{"compound": "BaSm2S4", "space_group": "Pnma", "method": "r2SCAN+rVV10", "Sm–S nearest-neighbor distance [Å]": 2.75, "Ba–S nearest-neighbor distance [Å]": 3.20}
{"compound": "NiPt2S4", "space_group": "Fd-3m", "method": "r²SCAN", "Ni–S nearest-neighbor distance [Å]": 2.20, "Pt–S nearest-neighbor distance [Å]": 2.40}
{"compound": "Na2Sc2TiSe6", "space_group": "C2/m", "method": "r²SCAN", "Ti–Se nearest-neighbor distance [Å]": 2.59, "Sc–Se nearest-neighbor distance [Å]": 2.70, "Na–Se nearest-neighbor distance [Å]": 2.96}
{"compound": "Ta4ZnGaC2", "space_group": "P-6m2", "method": "r²SCAN", "Ta–C nearest-neighbor distance [Å]": 2.16, "Ta–Ga nearest-neighbor distance [Å]": 2.81, "Ta–Zn nearest-neighbor distance [Å]": 2.83}
{"compound": "BiIn2RuO8", "space_group": "Cmmm", "method": "r²SCAN", "Ru–O nearest-neighbor distance [Å]": 1.88, "Bi–O nearest-neighbor distance [Å]": 2.07, "In–O nearest-neighbor distance [Å]": 2.11}
{"compound": "Na6SbF12", "space_group": "R-3", "method": "r²SCAN", "Sb–F nearest-neighbor distance [Å]": 1.90, "Na–F nearest-neighbor distance [Å]": 2.20}
{"compound": "La3Ru2Si4", "space_group": "C2/m", "method": "r²SCAN", "Ru–Si nearest-neighbor distance [Å]": 2.35, "La–Si nearest-neighbor distance [Å]": 3.09}
{"compound": "NaClO4·2H2O", "space_group": "P-1", "method": "r2SCAN+rVV10", "H–O nearest-neighbor distance [Å]": 0.97, "Cl–O nearest-neighbor distance [Å]": 1.44, "Na–O nearest-neighbor distance [Å]": 2.33}